According to HSE06 hybrid DFT, NaAlSnSe4 in I-4 has a computed least direct gap of 3.14 eV, a density of 3.84 g/cm³ and an energy above competing phases of 0 meV/atom. At the an independent-particle absorption spectrum (r2SCAN, shifted to HSE06's gap) level, trigonal GaGeO3 in P-31m (gap: HSE06, wavelength: 220, thickness: 500) shows a computed height of the onset of absorption above the band gap of 0.12 eV, a refractive index at 220 nm of 2.36 and a birefringence at 220 nm of 0.381.